{"compound": "InP (F-43m) with Sn on 6.25% of the P sites (1.2×10²¹ cm⁻³)", "system": "periodic array of neutral dopants, at the undoped r2SCAN+rVV10 lattice, no spin-orbit coupling", "method": "r²SCAN", "remark": "not checked against measurements; its carriers are neither clearly free nor bound; the valence band edge is ill-defined", "computed mean energy of the in-gap impurity band above the valence band maximum [eV]": 0.15, "computed lowest energy of the dopant-induced band in the gap, referenced to the top of the valence band [eV]": -0.10, "computed highest energy of the in-gap dopant band relative to the VB edge [eV]": 0.42, "degree of filling of the impurity band in the forbidden gap [%]": 59, "fraction of the in-gap impurity band localized on Sn [%]": 23, "proportion of the impurity-induced gap states on the tin atom's nearest neighbours [%]": 20}